Computed values

| formula | symmetry | case | functional | result | expt. |
|---|---|---|---|---|---|
| Co2TeS | Pmmn | - | r²SCAN+rVV10 | ρ 7.25 g/cc; cohesive energy per atom 4.07 eV/atom; DOS at the Fermi level 0.61 per eV per atom | - |
| Mg2BaP2 | P-3m1 | - | r²SCAN+rVV10 | magnetization M 0.0 Bohr magnetons per atom | - |
| MnCs4S4 | P-1 | compare: mixture | RPBE | GGA-RPBE atomic volume 40.73 A^3/atom; formation energy computed using the RPBE functional -0.912 eV/atom; maximum local magnetic moment (RPBE) 3.99 μB | - |
| TaSiICl7 | Pm | - | r²SCAN+rVV10 | ρ 3.43 g/cc; cohesive energy per atom 3.78 eV/atom | - |
| NiK4O4 | P-1 | - | r2SCAN meta-GGA | magnetization M 0.0 Bohr magnetons per atom | - |
| WCrMnO6 | P4_2nm | - | r²SCAN+U | volume per atom 11 A^3/atom | - |
| Ba2SbI | R-3m | - | r²SCAN+rVV10 | ρ 4.81 g/cc; formation energy with respect to competing phases -26 meV per atom; cohesive energy per atom 3.85 eV/atom | - |
| IrFe3O6 | Pc | - | r2SCAN meta-GGA | maximum altermagnetic spin splitting 0.27 eV; mean altermagnetic spin-splitting energy ⟨ΔE⟩ 0.043 eV; stabilization energy of the best altermagnetic state over the best non-altermagnetic state 71.8 meV per magnetic atom | - |
| strontium selenogallate | Cccm | - | HSEsol | magnetization M 0.0 Bohr magnetons per atom | - |
| ErRbS2 | R-3m | - | r²SCAN+rVV10 | ρ 4.99 g/cc; formation energy with respect to competing phases -111 meV per atom | - |
| Ba2MgUO6 | Fm-3m | - | HSE06 with spin-orbit coupling | theoretical VBM–CBM gap 3.6 eV | - |
| CaGeF6 | Fm-3m | - | r2SCAN meta-GGA | enthalpy of formation -3.3 eV/atom | - |
| U2Pa2Sb3 | P-4m2 | - | DFT (PBE) | enthalpy of formation 0.0 eV/atom | - |
| nickel beryllide | Fd-3m | - | r2SCAN meta-GGA | shear modulus G 43.4 GPa; elastic modulus 121 GPa | NiBe (B2, Pm-3m): Young's modulus = 186 GPa |
| pyrophanite (manganese titanate) | - | transition: Néel | r²SCAN+U fit to orders, mean field | mean-field Néel temperature T_N from energy mapping 104 K | - |
| MnB2O4 | P21 | u: 5.8, double counting: following, kelvin: 600 | PBEsol+DMFT at 600 K with U = 5.8 eV | relative DMFT spectral weight of the magnetic ions at the poorer gap edge (taken as 0 for no gap or a gap set by a wide band) 71 % | - |
| Ir2V2Ti3Si | P-4m2 | - | DFT (PBE) | volume per atom 15 A^3/atom | - |
| orthorhombic perovskite CaCoO3 | Pnma | - | r²SCAN+U | enthalpy of formation -1.9 eV/atom | - |
| ReRuBr6 | P-31m | - | r²SCAN+rVV10 | volume per atom 27 A^3/atom | - |
| Fe3AsO6 | P1 | - | r²SCAN+U | enthalpy of formation -1.5 eV/atom | - |
| Ru3As2P4 | Pnnm | - | r2SCAN meta-GGA | bulk modulus 186 GPa | - |
| N2S4O4 | P-1 | no spin | r²SCAN+D4 | ρ 2.48 g/cc | - |
| OsBa3ON4 | P6_3mc | - | r2SCAN meta-GGA | volume per atom 19 A^3/atom | - |
| FeGeO4H | Pm | - | r²SCAN+U | magnetization M 0.0 Bohr magnetons per atom | - |
| BeLiP | Pnma | - | LAK | ρ 2.08 g/cc | BeLiP (anti-PbFCl type, P4/nmm): density = 1.98 g/cm³ |
| L21 SnNi2Sc | - | (110) facet, no spin | r2SCAN meta-GGA | surface energy σ 1.4 J m-2 | - |
| GaBi2Te3Cl3 | R-3 | - | r²SCAN+rVV10 | ρ 5.93 g/cc; cohesive energy per atom 2.88 eV/atom | - |
| UPSe | P4/nmm | - | r2SCAN meta-GGA | enthalpy of formation -1.3 eV/atom | - |
| Rh4BaO8 | C2/m | - | r2SCAN meta-GGA | magnetization M 0.0 Bohr magnetons per atom | - |
| zinc thioaluminate | R3m | - | HSE06 hybrid DFT | theoretical VBM–CBM gap 0.8 eV | ZnAl2S4 (spinel, Fd-3m): band gap = 3.42 eV |
| RhLiCs2Cl6 | P-3m1 | - | r²SCAN+rVV10 | enthalpy of formation -1.8 eV/atom | - |
| CoV2O5H | Cc | - | r2SCAN meta-GGA | volume per atom 9 A^3/atom | - |